First-principles data

1. MgN2Ta [#166]: r2SCAN meta-GGA shear modulus 165 GPa, Young's modulus 402 GPa
2. pretulite (O4PSc): a calculation of effective masses (r2SCAN on HSE06's structure, without spin-orbit coupling) holes' distance to the next band at their edge 0.56 eV
3. Ba4CuGa3 [#25]: r2SCAN+rVV10 density 5.19 g/cm³, energy above competing phases 43 meV/atom, cohesive energy 3.11 eV/atom, states at Fermi level 0.88 per eV per atom
4. SrGe2O5 [Cmce]: r2SCAN meta-GGA calculated band gap 2.97 eV
5. AlCa2CuSe4 [#121]: r2SCAN meta-GGA net magnetic moment 0.00 μB/atom
6. MnO8Ta2Zn2 [#15]: r2SCAN+U density 7.48 g/cm³, energy above competing phases 8 meV/atom
7. Mg4CdSe5 [P3m1]: AMSET without the carriers' screening of phonons (r2SCAN's bands fitted to HSE06's, with spin-orbit coupling) mobility of electrons at 900 K by AMSET 23 cm²/(V s), peak power factor with electrons at 900 K by AMSET 1.9 μW/(cm K²), Seebeck coefficient with 10¹⁹ electrons per cm³ at 900 K by AMSET -232 μV/K, peak figure of merit with electrons at 900 K for an assumed lattice 0.16, mobility of electrons at 900 K by AMSET along the second-best axis 33 cm²/(V s), rate at which polar phonons scatter electrons in the pure crystal at 900 K 236.6 per ps
8. AgAl3As2Te2 [#115], temperature: 300: Boltzmann equation in PBEsol mean lattice thermal conductivity at 300 K by the Boltzmann equation in PBEsol 3.07 W/(m K), lattice thermal conductivity in its worst direction at 300 K by the Boltzmann equation in PBEsol 1.32 W/(m K), ratio of the best direction's lattice thermal conductivity to the worst's at 300 K by the Boltzmann equation in PBEsol 2.98, mean width of the phonons, as a share of their frequency, at 300 K by the Boltzmann equation in PBEsol 2.00 %, share of the lattice thermal conductivity that is tunnelling between modes at 300 K by the Boltzmann equation in PBEsol 3.00 %